Calculated properties

At the r2SCAN+rVV10 level, the etch step (*CH2)SiF3 + HF(g) + H2O(g) → *CH3 + H2O(g) + SiF4(g) (HF breaking the last Si-C back bond, with H2O as the proton's relay) on SiO$_{2}$(101) surface in the α-cristobalite phase with a silanol number of 4.9 OH/nm² (single silanols) (1.63 nm² slab model) (remark: charges from the smooth valence density) shows a Bader charge of the reacting C atom at the transition state of -1.37 e, a Bader charge of the reacting Si atom at the transition state of 3.23 e, a Bader charge of the reacting F atom at the transition state of -0.85 e and a Bader charge of the reacting O atom at the transition state of -1.25 e. According to r2SCAN+rVV10, the reaction NH3(g) + C2H5* → NH2* + C2H6(g) (exchange with a surface group; the molecule's H atom bonds to the surface group's C atom, and the rest of the molecule stays on the surface) at a surface Ga atom on H/GaN(0001), with the reaction site excluded from the H coverage (three out of four top-layer atoms carry H, as does an Ga next to the site, 1.05 nm² simulation cell) has a Bader charge of the reacting C atom at the transition state of -0.40 e and a Bader charge of the reacting H atom at the transition state of 0.34 e.